Computed values

1. free-standing pristine monolayer 1T-HfSe2: HSE06+rVV10 on r2SCAN+rVV10 geometries highest filled level relative to the vacuum -6.13 eV, lowest empty level relative to the vacuum -4.84 eV
2. gas-phase ion-pair formation e⁻ + nBuOH → CH2CH2OH⁺ (rearranged) + C2H5⁻ + e⁻, parent molecule: 1-butanol: ωB97M-V//ωB97X-D3(BJ) (remark: not checked against measurements) thermochemical threshold energy at 0 K 10.26 eV
3. 3-layer stack of GaSe in AbbA BccB CbbC stacking, site order: bottom to top, uppercase = anion: optB86b-vdW (remark: not checked against measurements) lattice constant (fixed at the lone layer's) 3.773 Å, interlayer binding energy (per interface) 18.63 meV/Å², electrostatic potential step (vacuum above minus below) -24.2 mV, out-of-plane 2D polarization (positive upward) -0.214 pC/m
4. 2H-MoSe2 [P63/mmc], interstitial Si (Si_i): DD-RSH-CAM (remark: a lower state may be missing; a charge may not be stable; this method missed its lab check) transition level above valence band (0/-2) 1.20 eV, transition level below conduction band (0/-2) 0.18 eV
5. otherwise H-covered 4H-SiC(000-1) with bilayer steps, reaction SiH4(g) → SiH3* + H* (dissociative adsorption) at two neighbouring atoms of a step's edge (bare Si and bare Si), 2.62 nm² cell: RPBE//r2SCAN+rVV10 (remark: r2SCAN+rVV10 missed its lab check on barriers; a barrierless path may exist; a spin crossing wasn't calculated; a structure isn't fully relaxed; its electronic state is in doubt) activation barrier (from the adsorbed state) 0.10 eV, transition-state energy (relative to the separated reactants) 0.18 eV, overall barrier (largest rise from any state to a later one) 0.18 eV
6. gaseous InBr3(C2H4)⁺, doublet, cation of: tribromo(ethylene)indium: ωB97X-D3(BJ) Hirshfeld charge on the In atom 0.59 e, least positive Hirshfeld charge on one Br atom -0.08 e, most positive Hirshfeld charge on one Br atom 0.07 e, Hirshfeld charge on the ethylene ligand 0.35 e, Hirshfeld spin population on the In atom 0.01, lowest Hirshfeld spin population on one Br atom 0.00
7. amorphous InGaZnO_x (In/Ga/Zn molar ratio 2/3/1), O atom (bonded to 1 In and 2 Ga; 3.31 Å from the defect) at interstitial H (charge -1; as a hydroxyl; nearest metals Ga at 2.5 Å, Ga at 2.7 Å, In at 2.8 Å, In at 3.0 Å and Ga at 3.2 Å): HSE06 on r2SCAN geometries (remark: such values missed their lab check; a learned potential made the glass; it may ionize in a larger cell; metals trap two of the electrons, and in HSE06 such forms are almost never as stable as charge +1) quadrupole coupling C_Q of ¹⁷O 6.15 MHz
8. tetragonal HfO2:Ca,Nb (P42/nmc, 3.12% Ca and 6.25% Nb relative to all cations), fully relaxed, single Hf29Nb2CaO64 SQS: r2SCAN+rVV10 (remark: the tetragonal cell is distorted, and is tetragonal only on average) effective coordination number of O 3.3, mean bond length of O 2.131 Å
9. Nb segregant at the coincidence interface between Cu(111) and β-Si3N4(0001), one solute atom per 0.50 nm², with Si3N4 strained -0.3% and -0.3% to fit a 9:1 surface-cell match at 0° rotation: r²SCAN (remark: not checked against measurements; an idealized interface, with no sites tried inside the Si3N4; the conductor would break within itself first; the fracture surfaces are metastable) free-surface segregation energy from a substitutional site in bulk Cu (negative if bound) (solute on the Cu fracture surface) -0.04 eV
10. Zr at the Σ9 (221)[1-10] symmetric tilt grain boundary in bcc Mo, substituting for Mo 0.6 Å from the boundary plane, one solute atom per 0.89 nm²: r²SCAN (remark: this method missed its lab check) segregation energy from a substitutional site in bulk Mo (negative if bound) -0.21 eV
11. P in bcc W (at the Σ7 (321)[-111] STGB), interstitial segregant, 5.32 atoms/nm² of boundary: r2SCAN + Landauer transport (remark: this method missed its lab check on pure metals' clean boundaries; may not be converged) specific resistance added to the clean boundary's 0.71 fΩ m², specific resistance 1.89 fΩ m², mean electron reflection probability 61.1 %, Landauer conductance per area 0.3234 ×10¹⁵ S/m²
12. Ge(100)-(2×1), with one OH and one H on each dimer, and every OH on the same side of the row, band of the skeletal bend at Mo bonded to Cl and three O (mixed with the skeletal bend at Ge bonded to three Ge and O; the lower in wavenumber of 2 such; one mode per cell) at the reacting site after the step O-H* + MoO2Cl2 → O-MoO2Cl* + HCl, 1.3 nm² cell: r2SCAN+rVV10 (remark: not checked against measurements; this method's intensities are noisy on Si and Ge, and weak ones by twofold or more; the product may have lower forms) infrared intensity (per cell, field normal to the surface) 0.0 km/mol
13. gas-phase DEA reaction PH2Cl + e⁻ → PHCl + H⁻: B2GP-PLYP-D3(BJ)//ωB97X-D3(BJ) (remark: not checked against measurements) thermochemical threshold energy at 0 K 2.66 eV
14. C [Fd-3m], interstitial H (H_i), spin-polarized, total moment 0 μB at charge state +1 and 1 μB at charge state 0: r²SCAN mass-weighted displacement ΔQ between the charge states (+1/0) 0.78 amu^½ Å, largest displacement of an atom between the charge states (+1/0) 0.45 Å
15. amorphous InGaZnO_x (In/Ga/Zn molar ratio 4/1/1), In atom (neighbours O at 2.08, 2.11, 2.12, 2.16 and 2.18 Å; nearest metal In at 3.09 Å; 2.73 Å from the defect) at interstitial H (charge 0; as H on metal; nearest metals Zn at 1.7 Å, In at 2.7 Å, In at 2.7 Å, In at 2.8 Å and In at 3.0 Å): r²SCAN (remark: a learned potential made the glass; this form is never the stable one in HSE06) net s spin on the atom (in its PAW sphere) -0.002 electrons, net p spin on the atom (in its PAW sphere) -0.002 electrons, net d spin on the atom (in its PAW sphere) 0.000 electrons
16. gas-phase ligand exchange Cu(Me-amd) + SiH3N(CH3)2 → Cu(N(CH3)2) + SiH3N(C(CH3)(NCH3))(CH3), Me-amd: N,N'-dimethylacetamidinate: r2SCAN-D4//ωB97X-D3(BJ) (remark: not checked against measurements) reaction enthalpy at 298 K 60.3 kJ/mol